Simulation summary

Crystal & Space group & System & Functional & Remark & Result & lab value \\
\hline
Be₂YN₂Cl & #187 & +1.6% biaxial strain parallel to (0001), zero out-of-plane strain & DFT-PBE & - & mean nearest-neighbour (NN) spacing 2.035 Å; min. Y–1NN distance 2.390 Å; distance from Y to its farthest first-shell neighbor 2.390 Å & - \\
TaNbP₂ & #25 & under uniaxial strain of +2% in the [010] direction & MACE-MPA-0 (machine-learned potential) & - & ΔE vs. the undeformed cell 5.510 meV atom⁻¹; uniaxial normal stress (compression negative) 5.614 GPa & - \\
CaB₆ & #221 & under biaxial strain of +1.6% in the (110) plane & DFT-PBE & - & theoretical E_gap 0.00 eV & unstrained CaB6 (Pm-3m): band gap = 1.0 eV (at X point, approximate, ARPES) \\
LuNbO4 & P-4m2 & - & revPBE & doubtful & conduction-band effective mass 0.64 m₀ & - \\
marcasite-type NiAs₂ & - & under uniaxial strain of +3.6% in the [010] direction & DFT (r2SCAN) & - & minimum optical phonon frequency ω_min at the Γ point (imaginary modes negative) 122.5 cm⁻¹ & - \\
MgGeTe₃ & #6 & under biaxial strain of +2.4% in the (001) plane & PBE0 & - & theoretical E_gap 1.36 eV & - \\
K₆FeO₄ & #186 & - & DFT (r2SCAN) & - & largest single-site spin moment (m_max) 3.900 μ_B & - \\
Y₂InN₃ & #164 & lattice parameters set to Sc₂InN₃ values & DFT-PBE & - & mean nearest-neighbour (NN) spacing 2.282 Å; average distance from the Y site to its 6 nearest neighbors 2.304 Å & - \\